Rh6Sc2B in Fm-3m, #225 / HSE06 (remark: without LO-TO splitting) / top optical phonon 614 cm⁻¹
Sn3Ge8Pb in P3m1, #156, (11-20) biaxial strain, ε = -0.75% / r²SCAN (remark: without LO-TO splitting) / top optical phonon 269 cm⁻¹
MnCuGdGe2 in I-4m2, #119 / PET-OMat-S (machine-learned potential) (remark: without LO-TO splitting) / top optical phonon 249 cm⁻¹
WTaS3Te in P3m1, #156, +2% uniaxial deformation along [1-100] / r2SCAN+D3(BJ) (remark: without LO-TO splitting) / top optical phonon 397 cm⁻¹